- clean copper (111) surface, ordered monolayer of the carboxylic acid C7HF5O2 (R-COOH → RCOO* + ½ H2, R = pentafluorophenyl), 2.6 molecules per nm², 1 per cell: rev-vdW-DF2 (remark: this kind of calculation missed its lab check; such tilts were far too large) angle between the chain axis and the surface normal 43 degrees